First-principles data

At the GGA-PBEsol level, LiSr$_2$PO (P4/mmm, #123) shows a compression modulus of 60 GPa.
At the rev-vdW-DF2 level, LaPdTe (P$\bar{6}$m2, #187) shows a compression modulus of 80 GPa.
According to BLYP+D3(BJ), Rb2PBr5 (I4mm) has a compression modulus of 17 GPa.
According to PET-OMat-S (machine-learned potential), InGa$_4$PSb$_4$ (R3m, #160) has a compression modulus of 45 GPa.
According to MACE-MPA-0 (machine-learned potential), Cd$_2$HgCu$_2$S$_5$ (R3m, #160) has a compression modulus of 55 GPa.
According to PET-MAD-S 1.6 (machine-learned potential), Pb3CdSTe3 (R3m) has a compression modulus of 45 GPa.
According to MACE-MPA-0 (machine-learned potential), ZrTiAgIn (P4mm, #99) has a compression modulus of 92 GPa.
According to PET-OMat-S (machine-learned potential), HfRuRhGa (F$\bar{4}$3m, #216) has a compression modulus of 191 GPa.
At the PET-OMat-S (machine-learned potential) level, Nb$_2$Ru$_2$CN (Pm, #6) shows a compression modulus of 235 GPa.
At the MACE-MPA-0+D3(BJ) (machine-learned potential) level, Zn$_4$Se$_2$STe (I$\bar{4}$2m, #121) shows a compression modulus of 63 GPa.
At the PET-OMAD-S (machine-learned potential) level, Ge$_3$Pb$_5$ (P$\bar{4}$3m, #215) shows a compression modulus of 37 GPa.
At the rVV10 level, SnZr$_3$SeTe$_7$ (Pm, #6) shows a compression modulus of 29 GPa.
According to PET-MAD-S 1.6 (machine-learned potential), LaAgCuAl3 (P-6m2) has a compression modulus of 85 GPa.
At the GGA-PBEsol level, Li2RhSb (F-43m) shows a compression modulus of 92 GPa.
At the SevenNet-l3i5 (machine-learned potential) level, WRu3Ge4 (R3) shows a compression modulus of 141 GPa.
At the SevenNet-0 (machine-learned potential) level, Ge$_3$CO$_8$ (C2, #5) shows a compression modulus of 41 GPa.